{"compound": "aluminum nitride", "system": "substitutional Sc on the Al site adjacent to the N self-interstitial (Sc_Al–N_i), charge -1, atom: Al with 5 N at 1.88 to 1.93 Å, 1.9 Å from the defect", "method": "r2SCAN ΔSCF", "remark": "such values missed their lab check, which had only other elements", "core-level Al 2p binding-energy shift (relative to the perfect crystal) [eV]": -0.83, "initial-state part of the Al 2p shift (relative to the perfect crystal) [eV]": -0.78, "final-state (screening) part of the Al 2p shift (relative to the perfect crystal) [eV]": -0.05}
{"compound": "(100) TiO2/SiO2 SL (anatase)", "system": "layers alternately 2 and 2 cation planes thick, unstressed cell, SG P2/m", "method": "r2SCAN+rVV10", "remark": "not checked against measurements", "mean bond length of Ti [Å]": 1.899, "shortest bond of Ti [Å]": 1.775, "effective coordination number of Ti": 5.2, "largest displacement of Ti from its ideal site [Å]": 0.41, "mean bond length of Si [Å]": 1.739, "shortest bond of Si [Å]": 1.643}
{"compound": "IrH(PF3)3 adsorbed on P-precovered Ir(111) with 5.0 P atoms per nm²", "system": "lateral cell area: 1.61 nm²", "method": "r2SCAN+rVV10//rev-vdW-DF2", "remark": "the same calculation in rev-vdW-DF2 missed its lab check on clean surfaces", "formation energy (against Ir(s), HF(g), PH3(g) and H2(g)) [eV]": -7.64, "change in adsorption energy from the clean surface (positive if weaker) [eV]": 1.96}
{"compound": "Mn substituting for Ni at the (111) twin boundary in MnP-type NiSi", "system": "0.88 solute atoms per nm²", "method": "r²SCAN", "remark": "not checked against measurements; the functionals disagree on the sign", "segregation energy from the same sort of site in bulk NiSi (negative if bound) (most stable site) [eV]": -0.33}